DFT results

formula; symmetry; system; method; computed electronic band gap [eV]
YAgSSe; P21; at 6 GPa; optB88-vdW; 1.03